DFT results

r2SCAN predicts that an In atom (bonded to 6 O; 3.34 Å from the defect) at an O vacancy (charge 0; the missing O was bonded to 2 Ga and 1 Zn; nearest metals Zn at 1.5 Å, Ga at 1.5 Å, Ga at 2.6 Å, In at 3.3 Å and In at 3.8 Å) in low-density a-InGaZnO₄ (ρ = 5.24 g/cm³) (remark: not checked against measurements; a learned potential made the glass; includes a lasting rearrangement of the glass; with the core hole its sign may differ) has an In 1s binding energy shift in the initial-state approximation, relative to the In mean in the pristine film of -0.37 eV and a change in the atom's initial-state In 1s binding energy on introducing the defect of 0.03 eV.
LDA predicts that Mg-doped tetragonal (P42/nmc) HfO₂ with Mg on 6.25% of cation sites and compensating vacancies on 3.12% of O sites (clamped to the polar phase's (001) plane at 0% biaxial strain, in its own lowest orientation, one quasi-random Hf30Mg2O62 cell) (remark: the same calculation in r2SCAN+rVV10 missed its lab check; the tetragonal cell is distorted, and is tetragonal only on average) has a mean static dielectric constant at fixed strain of 31.2, a static εzz at fixed strain, z along the film normal and the fourfold axis normal to z of 34.3, a smallest eigenvalue of the static εr tensor at zero strain change of 20.4, an intermediate principal static dielectric constant (strain-clamped) of 34.2 and a largest principal static relative permittivity ε^S of 39.0.
rev-vdW-DF2 predicts that SiCH₂CHCH₂(ads) on NiSi₂(111) with Si termination has a shortest C–Si bond length between adsorbate and surface of 1.97 angstrom, a shortest bond from adsorbate Si to surface Si of 2.35 angstrom, a shortest Si–Ni bond length between adsorbate and surface of 2.41 angstrom, an adsorbate C–H bond length of 1.10 angstrom, a r_max(C–C), adsorbate-internal bonds of 1.57 angstrom and an adsorbate C–Si bond length of 1.93 angstrom.
r2SCAN gives an O atom (neighbours Zn at 1.87 Å (which has 3 O), In at 2.17 Å (6 O), In at 2.20 Å (5 O), In at 2.25 Å (5 O); 2.56 Å from the defect) at an O vacancy (charge +2; the missing O was bonded to 2 In, 1 Ga and 1 Zn; nearest metals In at 2.4 Å, In at 2.5 Å, Zn at 2.6 Å, Ga at 2.8 Å and Zn at 2.9 Å) in amorphous multicomponent oxide with In, Ga and Zn cations in a mole ratio of 2:1:3 (remark: not checked against measurements; a learned potential made the glass; without the cell's charged background, about 0.2 eV higher per unit of positive charge; with the core hole its sign may differ) an O 1s binding energy shift in the initial-state approximation, relative to the O mean in the pristine film of 0.89 eV and a change in the atom's initial-state O 1s binding energy on introducing the defect of 0.75 eV.
LDA gives a 4-layer stack of WSe2 in AbA BcB CbC AcA stacking (sites lettered from the bottom, anions in capitals) (remark: not checked against measurements; the LDA lacks long-range dispersion) a binding energy per interface between layers of 12.79 meV/Å².
r2SCAN+rVV10 predicts that the band of the antisymmetric deformation of SiH3 bonded to C (the higher in wavenumber of 2 such; one mode per cell) at the reacting site after the step SiH4(g) → SiH3* + H* (at two bonded surface atoms (bare Si and bare C)) on otherwise H-covered 4H-SiC(11-20) (1.1 nm² cell) (remark: the product may have lower forms) has an ω_harm of 996 cm⁻¹ and a harmonic vibrational frequency upon H-to-D isotopic substitution of 709 cm⁻¹.
rev-vdW-DF2 on r2SCAN+rVV10 geometries predicts that the reaction B-N + NH3 → B-NH2 + H-N of one molecule with one B-N bond in amorphous sp²-bonded BN (at one 1.51 Å bond picked for a low transition state and for a low product, with the attacked B bonded to 3 N, and the leaving N to 3 B at angles of 105° and 135° to the bond) (remark: barely checked against measurements; the glass is a bond-switching model; probably about 0.2 eV too low, to judge by coupled cluster on molecules; the highest of 2 saddles; the molecule is no longer intact at the start) has a barrier height from the molecule's lowest-energy configuration adjacent to the bond of 0.61 eV.
PBEsol predicts that a vacancy of Al in B2 RuAl (Pm-3m) (remark: not checked against measurements) has a defect relaxation volume of -6.1 Å^3, a ΔM_tot (defective minus pristine cell) of 0.0 μ_B, a rate of change of formation energy with (001) in-plane biaxial tensile strain of 88 meV/% and a strain derivative of the defect formation energy under uniaxial tension along [100] of 30 meV/%.